Computed values

Q: What does B3LYP-D4/C-PCM give for Int2 of Ge-Se bond oxidation by H$_{2}$O$_{2}$(aq) in GeH$_{2}$(OH)-SeGeH$_{3}$, a cluster model of GeSe (3 further explicit waters, etchant at 1 mol/L, multistep oxidation; at this point: with the bond whole after the oxidant has split)?
A: The Ge-Se distance (bond to the leaving group) is 2.477 Å.